HSE06 with spin–orbit coupling predicts that the ZnO/MgxZn1−xO (x = 0.125) heterojunction, strained to GaN (0001) (remark: this method failed a lab check: barrier for holes) has a band offset VBM(ZnO) − VBM(Mg0.125Zn0.875O) of 0.102 eV.